Task: estimate the RPBE//r²SCAN+rVV10 result for the reaction PH3(g) → PH2* + H* (dissociative adsorption; PH2 goes to the Si atom and H to the Ge atom) at the two atoms of one dimer (bare Si and bare Ge) on otherwise hydrogen-terminated Si(001) 2x1 surface (lateral cell area of 2.36 nm²) (remark: r2SCAN+rVV10 missed its lab check on barriers).
Answer: forward reaction barrier from the adsorbed state 0.72 eV, transition-state energy relative to the separated reactants 0.08 eV and ΔE‡_rev 1.53 eV

Q: What does HSE06-D3(BJ)//r²SCAN+rVV10 give for the reaction O-Si(OEt)3* + H2O → O-Si(OH)(OEt)2* + EtOH (co-reactant's ligand exchange; following O-H* + Si(OEt)4 → O-Si(OEt)3* + EtOH; the grafted Si is bonded to one O of the surface) on α-cristobalite SiO$_2$(101) with 4.9 single Si-OH groups per nm² (lateral cell area of 1.63 nm²) (remark: r2SCAN+rVV10 missed its lab check on barriers; a higher saddle may lie on the way; the saddle covers only part of the step)?
A: The forward reaction barrier from the adsorbed state is 1.42 eV, the transition-state energy relative to the separated reactants is 0.69 eV and the reverse barrier from the adsorbed products is 0.69 eV.

Task: estimate the HSE06-D3(BJ)//r²SCAN+rVV10 result for the reaction NH2* + benzotriazole → C6H4N3* + NH3 on amorphous Si$_3$N$_4$ surface with 4.3 NH$_2$ nm⁻² and 4.3 NH nm⁻² (slab cell with a surface area of 1.16 nm²) (remark: r2SCAN+rVV10 missed its lab check on barriers; its edge-sharing tetrahedra may be unusually reactive; one patch of a glass that a learned potential made; the saddle may be that of another motion; the slab has a lower form).
Answer: transition-state energy relative to the adsorbed state 1.26 eV and transition-state energy relative to the separated reactants 0.09 eV

Task: estimate the rev-vdW-DF2 on r²SCAN+rVV10 geometries result for the reaction Si-O + H2O → Si-OH + H-O of one molecule with one Si-O bond in Hf$_2$Si$_2$O$_5$N$_2$ glass (mean from a sample of 3 typical bonds) (remark: barely checked against measurements; a learned potential made the glass; probably about 0.2 eV too low, to judge by coupled cluster on molecules; the search is unsure in glasses with a metal; at some sites the attacked bond doesn't fully break; a higher saddle may lie on the way; includes the molecule's move from another atom, where it may react more easily; at some sites a higher saddle may lie on the way).
Answer: activation energy E$_a$ from the lowest-energy pre-reaction state at the bond 1.98 eV

Task: estimate the RPBE//r²SCAN+rVV10 result for the reaction BuNH2 → C4H10N* + H* (by N-H scission; BuNH2 = butylamine) on clean W(110) (slab cell with a surface area of 1.13 nm²) (remark: r2SCAN+rVV10 missed its lab check on barriers).
Answer: transition-state energy relative to the adsorbed state 0.99 eV and transition-state energy relative to the separated reactants 0.53 eV

Task: estimate the rev-vdW-DF2//r²SCAN+rVV10 result for the reaction H* + H* → H2(g) (recombinative desorption) at two neighbouring top atoms (N-H and N-H) on hydrogen-terminated GaN(000$\bar{1}$) surface (0.75 ML H coverage, 1.05 nm² surface cell) (remark: r2SCAN+rVV10 missed its lab check on barriers; a lower path may exist; a spin crossing wasn't calculated; an unconfirmed saddle; its electronic state is in doubt).
Answer: activation energy 5.11 eV and reverse barrier from the adsorbed products 0.38 eV

Q: What does PBE0-D3(BJ) on r²SCAN+rVV10 geometries give for the reaction Si-O + H2O → Si-OH + H-O of one molecule with one Si-O bond in borophosphosilicate glass with three B and two P to 14 Si (modelled as Si28B6P4O75) (mean over 3 typical bonds) (remark: barely checked against measurements; the glass is a bond-switching model; probably about 0.2 eV too low, to judge by coupled cluster on molecules; at some sites a higher saddle may lie on the way; at some sites it includes the molecule's move from another atom, where it may react more easily)?
A: The activation energy E$_a$ from the lowest-energy pre-reaction state at the bond is 1.85 eV.

Task: estimate the rev-vdW-DF2//r²SCAN+rVV10 result for the reaction O-Zr(NEtMe)3* + H2O → O-Zr(NEtMe)2(OH)* + HNEtMe (co-reactant's ligand exchange; following O-H* + Zr(NEtMe)4 → O-Zr(NEtMe)3* + HNEtMe; the grafted Zr is bonded to one O and one OH of the surface) on OH-terminated amorphous InGaZnO$_4$ (6.9 OH/nm²) (lateral cell area of 1.16 nm²) (remark: r2SCAN+rVV10 missed its lab check on barriers; a barrierless path may exist; a lower path may exist; one patch of a glass that a learned potential made).
Answer: forward reaction barrier from the adsorbed state 0.27 eV, transition-state energy relative to the separated reactants -0.61 eV, reverse barrier from the adsorbed products 0.93 eV and effective energy barrier including the desorption step (largest climb from any state to any later state) 0.52 eV

Task: estimate the rev-vdW-DF2//r²SCAN+rVV10 result for the reaction Cl* + H* → HCl(g) (recombinative desorption) at the two atoms of one dimer (Si-Cl and Si-H) on otherwise H-covered Si(001)-2×1, calculated in a cell of four dimers (lateral cell area of 1.18 nm²) (remark: r2SCAN+rVV10 missed its lab check on barriers; no saddle was found).
Answer: activation energy 2.82 eV

Task: estimate the HSE06-D3(BJ)//r²SCAN+rVV10 result for the ligand transfer F* + SiCl3(CH3) → Cl* + SiFCl2(CH3), which hands Cl to a top Hf atom (originally bonded to 5 F and 3 O) on fluorinated monoclinic HfO2(-111), with 18.3 F per nm² (1.31 nm² cell) (remark: r2SCAN+rVV10 missed its lab check on barriers; the starting site has a lower form; the surface is metastable, as it has a lower form).
Answer: intrinsic barrier from the adsorbed state 1.11 eV, transition-state energy relative to the separated reactants 0.50 eV and reverse barrier from the adsorbed products 0.85 eV

Task: estimate the RPBE//r²SCAN+rVV10 result for the ligand transfer F* + Hhfac → hfac* + HF, which hands hfac to a top Hf atom (originally bonded to 6 F) on (100)-oriented HfF$_4$ surface (A = 1.52 nm² per surface cell) (remark: r2SCAN+rVV10 missed its lab check on barriers).
Answer: intrinsic barrier from the adsorbed state 0.61 eV, transition-state energy relative to the separated reactants 0.93 eV, reverse barrier from the adsorbed products 0.27 eV and overall activation barrier including product desorption (maximum energy increase from any state to a subsequent one) 0.93 eV

Q: What does HSE06-D3(BJ)//r²SCAN+rVV10 give for the reaction S (adatom) + Si (top layer) → S (top layer) + Si (adatom) (an adatom's exchange into the top layer) on biaxially strained (−1.5%) clean Si(001)-(2×1) (lateral cell area of 2.29 nm²) (remark: not checked against measurements; a bare dimer is flat rather than buckled in some state)?
A: The activation energy is 1.56 eV, the ΔE‡_rev is 0.55 eV and the ΔE‡_overall, largest rise from any state to a subsequent one is 1.65 eV.

Q: What does RPBE//r²SCAN+rVV10 give for the etch step *Ti + *NH2 + HBr(g) → *Ti-Br + NH3(g) (HBr turning NH2 into NH3; once the site has reacted with 2 HBr) on clean TiN(100) slab (A = 1.16 nm² per surface cell) (remark: not checked against measurements; a barrierless path may exist)?
A: The activation barrier from the start of the path is 0.49 eV, the transition-state energy relative to the separated reactants is 0.26 eV, the reverse barrier from the adsorbed products is 1.86 eV and the overall activation barrier including product desorption (maximum energy increase from any state to a subsequent one) is 0.49 eV.

Q: What does RPBE//r²SCAN+rVV10 give for the reaction GeH4(g) → GeH3* + H* (dissociative adsorption; GeH3 goes to the Sn atom and H to the Ge atom) at the two atoms of one dimer (bare Ge and bare Sn) on bare Ge(001)-2×1 surface (lateral cell area of 2.56 nm²) (remark: r2SCAN+rVV10 missed its lab check on barriers; the saddle covers only part of the step)?
A: The forward reaction barrier from the adsorbed state is 0.38 eV and the transition-state energy relative to the separated reactants is 0.60 eV.

Task: estimate the r²SCAN+rVV10 result for the reaction BuPO3H2 → C4H10O3P* + H* (by C-H scission; BuPO3H2 = butylphosphonic acid) on clean Ru(0001) (slab cell with a surface area of 1.01 nm²) (remark: this method missed its lab check on barriers; crowded by its periodic images).
Answer: transition-state energy relative to the adsorbed state 0.60 eV and transition-state energy relative to the separated reactants -1.18 eV

Task: estimate the RPBE//r²SCAN+rVV10 result for the reaction Ru(tmm)(CO)3 → Ru(tmm)(CO)2* + CO* (Ru(tmm)(CO)3 = tricarbonyl(trimethylenemethane)ruthenium) on clean Ir(111) (slab cell with a surface area of 1.02 nm²) (remark: r2SCAN+rVV10 missed its lab check on barriers; the adsorbed molecule has a nearly broken bond).
Answer: transition-state energy relative to the adsorbed state 0.35 eV